{"formula": "Sr₃Co₂O₅(OH)₂", "sg": "Amm2", "xc": "the RPA on the spins' coupling (on r²SCAN+U's orbitals)", "lead of parallel spins by the RPA [meV per magnetic atom]": -374}
{"formula": "Cs₃TlI₄", "sg": "R3̄m", "xc": "r²SCAN+rVV10", "density [g/cm³]": 4.39, "energy above competing phases [meV/atom]": 45, "cohesive energy [eV/atom]": 2.80}
{"formula": "VMn₂C₂", "sg": "Cmcm", "xc": "r2SCAN meta-GGA", "volume [Å³ per atom]": 9.7}
{"formula": "Ba₃IrO₅", "sg": "P4bm", "xc": "r2SCAN meta-GGA", "density [g/cm³]": 6.90, "energy above competing phases [meV/atom]": -3, "cohesive energy [eV/atom]": 5.34}
{"formula": "LaVS₄", "sg": "P4/nbm", "xc": "r²SCAN+rVV10", "magnetic moment [μB per atom]": 0.00}
{"formula": "YCrSbO₆", "sg": "Cc", "xc": "r²SCAN+U", "lead of the best altermagnetic order over the best other [meV per magnetic atom]": -2.2}
{"formula": "PtMoS₄", "sg": "P6₃/mmc", "xc": "r²SCAN+rVV10", "density [g/cm³]": 6.11, "energy above competing phases [meV/atom]": 88, "cohesive energy [eV/atom]": 4.70}
{"formula": "YCuOSe", "sg": "P4/nmm", "case": "light: 520, lifetime: 1, gap: HSE06, bands: semilocal, shift: -0.12", "xc": "HSE06, with r²SCAN's spin-orbit correction and a shift set by hand", "remark": "with an input set by hand", "computed band gap in the cell [eV]": 2.26, "expt.": "optical gap = 2.58 eV (polycrystal, bulk)"}
{"formula": "Fe₂O(PO₄)", "sg": "I4₁md", "xc": "r²SCAN+U", "gain of a non-collinear order over the lowest collinear one [meV per magnetic atom]": 0.0, "gain of a non-collinear order with the crystal held [meV per magnetic atom]": 0.0, "gain of a non-coplanar order over the lowest flat or collinear one [meV per magnetic atom]": 0.0, "gain of the lowest order found, collinear or not, over the try's own [meV per magnetic atom]": 0.0, "net moment per magnetic atom with spins free to turn [μB]": 0.00, "magnetisation with spins free to turn [T]": 0.00}
{"formula": "MgGe₂VO₆", "sg": "R3̄", "xc": "r²SCAN+U", "magnetic moment [μB per atom]": 0.00}
{"formula": "GeV₃OS₄", "sg": "P3", "xc": "r²SCAN+rVV10", "formation energy [eV per atom]": -1.22}
{"formula": "TiW₃Si₂", "sg": "Fmm2", "xc": "r2SCAN meta-GGA", "density [g/cm³]": 12.47, "energy above competing phases [meV/atom]": 48, "cohesive energy [eV/atom]": 6.64, "states at Fermi level [per eV per atom]": 0.71}
{"formula": "Ir₂WO₆(111̄) surface", "sg": "P2/c", "xc": "r2SCAN meta-GGA", "surface energy [J/m²]": 1.70}
{"formula": "Mo₄Fe₃Si₅", "sg": "Amm2", "case": "spin polarisation off", "xc": "r2SCAN meta-GGA", "formation energy [eV per atom]": -0.28}
{"formula": "PdTe5", "sg": "P2/m", "xc": "r²SCAN+rVV10", "volume [Å³ per atom]": 28.6}
{"formula": "CaW₂O₇", "sg": "P2₁/c", "case": "spin polarisation off", "xc": "r2SCAN meta-GGA", "density [g/cm³]": 6.67, "cohesive energy [eV/atom]": 6.36}
{"formula": "Cs₂Ag₂HgAs₂", "sg": "C2/m", "xc": "r2SCAN meta-GGA", "magnetic moment [μB per atom]": 0.00}
{"formula": "Sr₂ZnSeO₆", "sg": "R3̄", "xc": "r2SCAN meta-GGA", "formation energy [eV per atom]": -2.00}
{"formula": "YCoC", "sg": "Cmcm", "xc": "r2SCAN meta-GGA", "shear modulus [GPa]": 52, "Young's modulus [GPa]": 137}
{"formula": "ilmenite-type zinc tin trioxide", "sg": "R3̄", "xc": "derived from AFQMC on cohesion (with the RPA's size correction)", "correlation contribution to the cohesive energy [eV per atom]": 1.96}
{"formula": "Cu₅FeSc₆O₁₃", "sg": "P6̄m2", "xc": "r²SCAN+U", "gain of a spin spiral over the lowest collinear order [meV per magnetic atom]": 16.0, "twist of the spin spiral [° per nm]": 742, "period of the spin spiral [Å]": 5, "angle from collinear of the spiral's nearest spins that turn [°]": 60}
{"formula": "Ba₃Sr₄Gd₃Lu₃NiTe₁₂", "sg": "R3", "xc": "r2SCAN meta-GGA", "remark": "the magnetic order is undecided", "largest atomic moment [μB]": 7.07, "magnetisation [T]": 0.09, "lead of parallel spins over the best other order [meV per magnetic atom]": -16.2}
{"formula": "Ti5Si3", "sg": "P63/mcm", "xc": "r2SCAN meta-GGA", "formation energy [eV per atom]": -0.80, "expt.": "formation enthalpy = -579.8 kJ/mol, or -0.7512 eV/atom (298 K)"}
{"formula": "Ta₅Si₆", "sg": "P4/mbm", "xc": "r2SCAN meta-GGA", "magnetic moment [μB per atom]": 0.00}